First-principles data

Task: estimate the r2SCAN result for NaCl (Fm-3m) (in tension along [100], other stresses relaxed).
Answer: bond distance r_Na–Cl (bond with the largest elongation, ε$_{tensile}$ = 8.8%) 3.043 Å, bond distance r_Na–Cl (bond with the largest elongation, ε$_{tensile}$ = 9.4%) 3.061 Å and bond distance r_Na–Cl (bond with the largest elongation, ε$_{tensile}$ = 10%) 3.078 Å